{"formula": "a-SiO₂ with an OH site density of 4.1 sites/nm²", "case": "bis(2,4-dimethylpentadienyl)ruthenium adsorbed on a full inhibitor layer of (dimethylamino)trimethylsilane (bound by SiMe3(NMe2) + H* → SiC3H9* + C2H7N; 2.8 per nm²), less one molecule per cell,, 1.45 nm² cell", "xc": "transition-state theory on rev-vdW-DF2//r2SCAN+rVV10", "remark": "not checked against measurements; one patch of a glass that a learned potential made; the slab has a lower form; with estimated vibrations", "log10 of the rate constant of molecular desorption in s⁻¹ (150 °C)": 12.1}
{"formula": "amorphous In-Ga-Zn oxide (In:Ga:Zn = 2:3:1)", "case": "nearest metal to an H on metal at an O vacancy holding one H (charge +1)", "xc": "r2SCAN ΔSCF", "remark": "not checked against measurements; a learned potential made the glass; some sites include a lasting rearrangement of the glass", "scatter (1σ) of the core-level Ga 2p binding-energy shift (over 6 sites where that is Ga) [eV]": 0.17}
{"formula": "PhEt adsorbed on Ru(0001)", "case": "PhEt: ethylbenzene", "xc": "detailed balance with unit sticking on optB88-vdW//rev-vdW-DF2", "remark": "the same calculation in rev-vdW-DF2 missed its lab check on binding energies", "log10 of the desorption rate constant in s⁻¹ (200 °C)": -7.4, "log10 of the desorption rate constant in s⁻¹ (300 °C)": -2.9, "log10 of the desorption rate constant in s⁻¹ (400 °C)": 0.1}
{"formula": "atomic I adsorbed on Al/Ni-terminated NiAl(110)", "xc": "rev-vdW-DF2", "shortest bond from adsorbate I to surface Ni [Å]": 2.68, "shortest bond from adsorbate I to surface Al [Å]": 3.00}
{"formula": "monoclinic hafnia", "sg": "P2₁/c, No. 14", "case": "substitutional Mn impurity at the Hf site, net spin 5 μB at charge +2 and 4 μB at charge +1", "xc": "hybrid DFT (HSE06)", "remark": "the spin is unsure", "mass-weighted displacement ΔQ between the charge states (+2/+1) [amu^½ Å]": 3.18, "largest displacement of an atom between the charge states (+2/+1) [Å]": 0.16}
{"formula": "CH₂N(a) → CH₂(a) + N(a) on the Mo(110) facet", "xc": "optB88-vdW//rev-vdW-DF2", "remark": "not checked against measurements", "reaction energy (each species adsorbed separately) [eV]": -0.53}
{"formula": "Sr-Hf co-doped wurtzite GaN with 12.5% Sr and 12.5% Hf on the cation sites", "case": "stress-free, one quasi-random Ga36Sr6Hf6N48 cell, single domain", "xc": "DFT (r2SCAN)", "remark": "not checked against measurements", "elastic constant C11 [GPa]": 249, "elastic constant C12 [GPa]": 119, "elastic constant C13 [GPa]": 101, "elastic constant C33 [GPa]": 255, "elastic constant C44 [GPa]": 67}
{"formula": "interstitial Sb in amorphous Si₃N₄", "case": "charge -1, Fermi level at mid-gap, mean over cells' lowest sites", "xc": "r2SCAN+rVV10 on r2SCAN geometries", "remark": "not checked against measurements; a learned potential made the glass; the guest binds to a flaw of the glass in some cells", "solution energy (against bulk Sb) [eV]": 3.44, "solution energy (against a free Sb atom) [eV]": 0.65}
{"formula": "dissociative electron capture by gaseous MoH₂Cl₃ to give MoHCl₃⁻ and atomic hydrogen", "xc": "PBE0-D3(BJ)//ωB97X-D3(BJ)", "remark": "not checked against measurements", "thermochemical threshold energy at 0 K [eV]": -0.58}
{"formula": "Si(100) slab with Cl surface coverage of 13.5 atoms per square nanometre, built from the bare p(2×2) surface with buckled dimers", "case": "1.18 nm² cell", "xc": "r2SCAN+rVV10", "remark": "a rebuilt layer, which a real surface needn't reach; from a provisional projection", "mean ICOHP of the intact back bonds to Si before the modification (surface Si bonded to 1 Cl of the added atoms) [eV]": -5.30, "mean ICOHP of the intact back bonds to Si after the modification (surface Si bonded to 1 Cl of the added atoms) [eV]": -5.45}
{"formula": "2H-molybdenum disulphide", "case": "substitutional Pt impurity at the Mo site", "xc": "r2SCAN+rVV10 with HSE06 band edges", "remark": "such peaks were too low in GaN", "emission peak if radiative (electron capture at charge 0) [eV]": 0.58}
{"formula": "dissociation of adsorbed SiHF₃ into SiF₃* and H* on Si-terminated t-WSi₂(112) (tetragonal)", "xc": "r2SCAN+rVV10//rev-vdW-DF2", "remark": "the same calculation in rev-vdW-DF2 missed its lab check", "activation barrier from the adsorbed reactant [eV]": 0.63, "energy of the transition state relative to the gas-phase reactant [eV]": 0.36}